CH2C(O)CHC(CH)O adsorbed on the Co(0001) surface
functional: rev-vdW-DF2
shortest bond from adsorbate C to surface Co: 1.91 Å
shortest bond from adsorbate O to surface Co: 1.97 Å
longest C-C bond length within the adsorbate: 1.47 Å
C-O bond length within the adsorbate: 1.35 Å